Simulation summary

compound & symmetry & case & functional & remark & energy of substitution [eV] \\
\hline
Ca₆S₅ & C2/m & Cl-for-S substitution (site 3 of 3), site fraction 1/15 & DFT (PBEsol) & - & 0.6 \\
B2 PdIn & - & Ta-for-In substitution, site fraction 1/16 & HSE06 hybrid DFT & - & 1.6 \\
ordered Ta₀.₅Nb₀.₅NiAl₂ & Cm & Zr-for-Ta substitution, site fraction 1/4 & r2SCAN meta-GGA & - & -0.8 \\
ordered In₀.₁₂₅Ga₀.₅Al₀.₃₇₅P & P-42m & Ge-for-P substitution (next to 1 Al, 2 Ga and 1 In), site fraction 1/16 & PET-OMat-S (machine-learned potential) & - & 1.6 \\
15R-SiC & - & vanadium-for-Si substitution (site 5 of 5), site fraction 1/35 & BEEF-vdW & doubtful: it includes the strain energy of another functional's geometry & 2.4 \\
H₃Sn₂PCO₃Cl₂ & P-1 & N-for-C substitution, site fraction 1/4 & r2SCAN meta-GGA & doubtful: it includes the strain energy of another functional's geometry & 1.4 \\
YSc3In2N6 & P3m1 & O substituting for N (site 1 of 6), 1 in 24 & DFT-LDA & doubtful: it includes the strain energy of another functional's geometry & -3.0 \\
stannite-type Cu₂ZnSiTe₄ & - & S-for-Te substitution, site fraction 1/16 & PET-OMAD-S (machine-learned potential) & - & -0.6 \\